Computed values

When ordered Cd0.8Zn0.2S [I-4] is calculated with B1WC, the calculated band gap is 2.12 eV.
When the neutral point defect V_Pt (site 1 of 3) in Ca2Pt4ZnSi3 [P-4m2] (supercell of 40 atoms) is calculated with WC, the density of states within about 0.4 eV of the Fermi level is 0.485 states/eV per atom.
We ran rev-vdW-DF2 on nickel disilicide (NiSi2) [I4/mmm] (-0.75% biaxial strain in the (001) plane) and found that its density of states within about 0.4 eV of the Fermi level is 0.285 states/eV per atom.
We ran DFT (r2SCAN) on FeAg2CuO4 [P2/m] (remark: doubtful) and found that its lattice constant a is 5.401 Å, its lattice constant b is 2.876 Å and its lattice constant c is 6.452 Å.
We ran vdW-DF-C09 on Li2TlCl3 [Immm] and found that its mean electron mass is 0.55 m_e.
When Ti4V2Co5Ir [Cm] is calculated with PET-OMat-S (machine-learned potential), the energy of formation is -0.36 eV/atom.
When the point defect In_Al in Zr3AlC2 MAX phase (1 of 6 replaced) is calculated with DFT (r2SCAN), the density of states within about 0.4 eV of the Fermi level is 0.267 states/eV per atom.
We ran DFT (r2SCAN) on CsRbAuP [Ama2] and found that its energy of formation is -0.57 eV/atom.
We ran DFT (r2SCAN) on the point defect As_Cu in wurtzite-stannite Cu2CdSiS4 (1 of 8 replaced) and found that its lattice constant a is 7.555 Å, its lattice constant b is 6.529 Å, its lattice constant c is 6.382 Å and its change in volume per atom is 2.944 %.
We ran hybrid DFT (HSE06) on the (100) facet of SnGe5 [Cmc2_1] (hydrogen-terminated film, 12.3 Å thick) (remark: doubtful: it includes the strain energy of another functional's geometry) and found that its surface energy relative to the bulk and H2 molecules is 0.298 J/m².
When Cd3CoO4 [Pm-3m] is calculated with DFT-PBEsol (remark: not the ground state), the volume is 12.2 Å³/atom.
We ran DFT (r2SCAN) on the (010) facet of KTlO [C2/m] (film 7.2 angstroms in thickness) and found that its calculated smallest direct gap is 1.720 eV.
When the neutral point defect Ta_Ti (next to 8 Al and 4 Ti) in Ti4TaAl5 [P2/m] (supercell of 30 atoms) is calculated with r²SCAN+SOC, the density of states within about 0.4 eV of the Fermi level is 0.677 states/eV per atom.
We ran DFT (r2SCAN) on the (11-20) facet of Co2AgAl [P3m1] (film 4.0 angstroms in thickness) and found that its mean distance to the nearest neighbour is 2.430 Å, its distance between the film's outermost nuclei is 2.955 Å and its shortest distance between two atoms is 2.217 Å.
We ran DFT (LDA) on the neutral point defect V_Al (site 3 of 4) in aluminum (Al) [P31m] (supercell of 54 atoms) and found that its density of states within about 0.4 eV of the Fermi level is 0.450 states/eV per atom.
When TaMoGe2Si2 [Amm2] is calculated with DFT (r2SCAN), the lattice constant a is 4.659 Å, the lattice constant b is 4.671 Å, the lattice constant c is 8.135 Å, the density is 8.972 g/cm³, the mean distance to the nearest neighbour is 2.674 Å and the mean distance from Ta to its 10 nearest neighbours is 2.697 Å.